DFT results

## Cl-terminated α-cristobalite SiO2(101) (4.9 Cl/nm²), tricarbonyl(trimethylenemethane)ruthenium adsorbed, slab cell with a surface area of 1.63 nm²
r2SCAN+rVV10 results
Δμ per cell on adsorption (positive for positive end outward): 0.32 e Å
vibrational zero-point term in the adsorption energy: 0.02 eV
ΔS_ads (harmonic, 250 °C, 1 bar): -177 J/(mol K)

## SiCl(ads) on Rh(211), lateral cell area: 1.07 nm²
rev-vdW-DF2 results
average formation energy per adsorbate at a coverage of 0.9 nm⁻², relative to gas-phase SiH4, HCl and H2: -3.66 eV
average formation energy per adsorbate at a coverage of 2.8 nm⁻², relative to gas-phase SiH4, HCl and H2: -3.65 eV
average formation energy per adsorbate at a coverage of 3.7 nm⁻², relative to gas-phase SiH4, HCl and H2: -3.51 eV
average formation energy per adsorbate at a coverage of 5.6 nm⁻², relative to gas-phase SiH4, HCl and H2: -3.23 eV
average formation energy per adsorbate at a coverage of 7.5 nm⁻², relative to gas-phase SiH4, HCl and H2: -3.08 eV
average formation energy per adsorbate at a coverage of 9.4 nm⁻², relative to gas-phase SiH4, HCl and H2: -2.85 eV

## a-InGaZnO4 obtained at a quenching rate of 270 K ps⁻¹, O atom (bonded to 2 In and 1 Ga; 2.98 Å from the defect) at interstitial H (charge -1; as H on metal; nearest metals Zn at 1.6 Å, In at 1.8 Å, Zn at 3.0 Å, Ga at 3.2 Å and In at 3.3 Å)
DFT-r2SCAN results
remark: such values missed their lab check; a learned potential made the glass; usually not the lowest form at this charge; includes a lasting rearrangement of the glass
¹⁷O QCC (C_Q): 4.80 MHz
electric field gradient asymmetry parameter: 0.40

## Si, hydrogen at an interstitial site neighboring substitutional platinum, spin state with total moment 0 μB for defect charge +1 and 1 μB for defect charge 0
HISS results
remark: such values missed their lab check
E_em^vert (e⁻ capture, initial q = +1): 0.77 eV
vertical photoionization energy for electron emission from charge state 0: 1.17 eV
E_em^vert (h⁺ capture, initial q = 0): 0.25 eV
vertical optical transition energy for hole ionization at q = +1: 0.65 eV

## gas-phase reaction SiMe3(NEt2) + HF → SiMe2F(NEt2) + CH4
transition-state theory on CCSD(T)//PBE0-D3(BJ) results
remark: not checked against measurements; the barrier from the reactants' complex may be much higher
log10(k′/s⁻¹), with k′ the pseudo-first-order rate constant at 100 Pa co-reactant and 200 °C: -14.0
log10(k′/s⁻¹), with k′ the pseudo-first-order rate constant at 100 Pa co-reactant and 300 °C: -11.2
log10(k′/s⁻¹), with k′ the pseudo-first-order rate constant at 100 Pa co-reactant and 400 °C: -9.2

## gas-phase reaction Mo(iPrCp)2H2 + NH3 → Mo(iPrCp)2H(NH2) + H2
transition-state theory on ωB97M(2)//PBE0-D3(BJ) results
remark: not checked against measurements; the barrier from the reactants' complex may be much higher
log10(k′/s⁻¹), with k′ the pseudo-first-order rate constant at 100 Pa co-reactant and 200 °C: -27.4
log10(k′/s⁻¹), with k′ the pseudo-first-order rate constant at 100 Pa co-reactant and 300 °C: -22.1
log10(k′/s⁻¹), with k′ the pseudo-first-order rate constant at 100 Pa co-reactant and 400 °C: -18.4

## 4 atomic planes of cubic (rock-salt) HfN(001) sandwiched between two fcc Cu(111) electrodes, bottom to top, 15:8:15 surface-cell matching, strain up to 1.8%, close-packed rows parallel, leads aligned
DFT-r2SCAN results
remark: an idealized interface
interlayer gap between the HfN and the upper Cu: 2.65 Å
shortest N-Cu contact at the top Cu-on-HfN interface: 2.45 Å
shortest Hf-Cu contact at the top Cu-on-HfN interface: 2.66 Å

## c-BN, beryllium dopant on a boron site, charge state -1
DFT-PBEsol results
Be self-force constant (same in all directions): 23.6 eV/Å²

## H loss from SiH4* to give SiH3* and H* on the Si-terminated (10-11) facet of hexagonal-phase MoSi2
harmonic transition-state theory on optB88-vdW//rev-vdW-DF2 results
remark: the same calculation in rev-vdW-DF2 missed its lab check on barriers; the saddle is mainly another motion than the bond's breaking
decadic logarithm of the forward rate coefficient in s⁻¹ at 200 °C: 8.6
decadic logarithm of the forward rate coefficient in s⁻¹ at 300 °C: 9.1
decadic logarithm of the forward rate coefficient in s⁻¹ at 400 °C: 9.5
log10 of the reverse rate constant in s⁻¹ at 300 °C, per site at unit coverages: 3.7
log10 of the fraction of gas-phase collisions with the surface that lead to reaction at 300 °C: -2.1

## wurtzite ZnO alloyed with Mg at 58.3% of the cation sites, relaxed lattice parameters and positions (zero stress), one Mg28Zn20O48 SQS, no configurational averaging
DFT-r2SCAN results
remark: not checked against measurements
piezoelectric coupling coefficient k_t^2: 16.6 %

## (-111) facet of monoclinic HfO2 bearing 2.3 terminal and 6.9 bridging chlorine atoms per square nanometer, reaction Cl* + SiMe3(NMe2) → NMe2* + SiMe3Cl (SiMe3(NMe2) = (dimethylamino)trimethylsilane), slab cell with a surface area of 1.31 nm²
r2SCAN+rVV10 results
remark: includes the strain of a crowded layer
length of the new N-Hf bond in the product: 2.03 Å

## wurtzite AlN(0001) thin-film capacitor with its top and bottom Ir(111) electrodes shorted together, 8 cation layers, fcc iridium pseudomorphic to the film, single ferroelectric domain, abrupt junctions
PBEsol on r2SCAN+rVV10 geometries results
remark: the same calculation in r2SCAN+rVV10 missed its lab check; includes any change in the interface's bonding
change in electron barrier height on polarisation reversal (pointing away from the electrode minus towards it): -0.20 eV